In experiments on MoS2 (P63/mmc), the electron affinity is 4 eV. A sheet of 3R-MoS2 in R3m (2 layers) was studied in LDA (remark: doubtful), where its electron affinity equals 4.32 eV.
A two-dimensional crystal of Bi3SbTe6 was studied in r2SCAN+rVV10 (remark: doubtful), where its electron affinity equals 4.23 eV.
the Li2ZnSi3(11-20) surface in P3m1, No. 156 (4.1 Å thick) was studied in PBEsol, where its electron affinity equals 3.79 eV.
the Sc3AlN4(11-20) surface in R-3m, No. 166 (7.7 Å thick) was studied in optB88-vdW, where its electron affinity equals 3.38 eV.
the scheelite ZrGeO4(001) surface (5.3 Å thick) was studied in MS2, where its electron affinity equals 3.49 eV.
Within PBEsol+D3(BJ), the MgZnSSe(11-20) surface in P3m1, No. 156 (10.1 Å thick) is found to have an electron affinity of 3.72 eV.
the orthorhombic BaCl2(001) surface in Pnma, No. 62 (14.0 Å thick) was studied in PBEsol+D3, where its electron affinity equals 1.63 eV.
Within PBE+D3(BJ), a two-dimensional crystal of BiSb3Se3Te3 in Cm, No. 8 (2-layer slab) (remark: doubtful) is found to have an electron affinity of 4.34 eV.
Within BLYP, the YScN2(110) surface in P4/mmm, No. 123 (16.5 Å thick) is found to have an electron affinity of 2.85 eV.
Within PBEsol, the (010) surface of BaSrF2I2 in P21/m (6.8 Å film) is found to have an electron affinity of 1.56 eV.
A (110) film of InSb (about 14 Å thick, with P for the outermost Sb) was studied in LDA, where its electron affinity equals 4.59 eV.
the GaAlP2(11-20) surface in R3m, No. 160 (5.8 Å thick) was studied in HSE06@PBE, where its electron affinity equals 4.82 eV.
A two-dimensional crystal of CdI2-type HfS2 (4-layer slab) was studied in LAK, where its electron affinity equals 5.11 eV.
Within HSE06, a two-dimensional crystal of SnSeS is found to have an electron affinity of 4.97 eV.
Within r²SCAN, the Ga2Al2GeO8(001) surface in C2/m, No. 12 (22.9 Å thick) is found to have an electron affinity of 4.80 eV.
Within HSE06@PBE, a sheet of 3R-WS2 in R3m (2 layers) (remark: doubtful) is found to have an electron affinity of 3.57 eV.
the γ-Y2Si2O7(010) surface in P21/c, No. 14 (5.4 Å thick) was studied in PBE, where its electron affinity equals 2.37 eV.
the GeSi2N4(010) surface in P21/m, No. 11 (7.4 Å thick) was studied in PBE+D3(BJ), where its electron affinity equals 4.67 eV.
A two-dimensional crystal of YScCl6 in R3, No. 146 (2-layer slab) was studied in LDA (remark: doubtful: the reference from which the result counts may be unsound), where its electron affinity equals 4.42 eV.
A (110)-oriented film of InP (t ≈ 8 Å, outermost P atoms replaced with Bi) was studied in HSE06 (remark: doubtful: the step to a band edge, which was taken from another method's bands, may not hold here), where its electron affinity equals 3.21 eV.
Within HSE06@PBE, Bi substituting for Sb in a sheet of SnSb2Te4 (1 out of 8) is found to have an electron affinity of 4.13 eV.
The (001) surface of CaI2 in Pnnm (9.1 Å film) was studied in HSE06@PBE, where its electron affinity equals 2.08 eV.
In the lab, AlAs (zincblende, F-43m) shows an electron affinity of 3.5 eV (298 K). Within HSE06, the B3 AlAs(110) surface (12.0 Å thick) is found to have an electron affinity of 4.16 eV.
A two-dimensional crystal of TiS2 was studied in PBEsol, where its electron affinity equals 6.12 eV.